DFT results

We ran PBE+D3(BJ) on WMoS3Te (P3m1) (-1.5% biaxial strain in the (0001) plane) (remark: without LO-TO splitting) and found that its highest Γ-point phonon frequency is 459 cm-1.